Computed values

Task: estimate the rVV10 result for SnSe in P3m1 (same cell size and shape as GeSe) (remark: doubtful: it relaxed to a cell whose proportions differ from the given one's by over 8%).
Answer: lowest q = 0 optical phonon frequency ν_opt (minus sign if imaginary) 136.1 cm⁻¹